{"formula": "ZrGe2", "sg": "P6222", "case": "(10-10) surface", "xc": "r²SCAN", "work function [eV]": 3.72}
{"formula": "Ca₅Pt₃", "sg": "P6₃/mcm", "case": "(0001) slab", "xc": "r²SCAN", "work function [eV]": 2.75}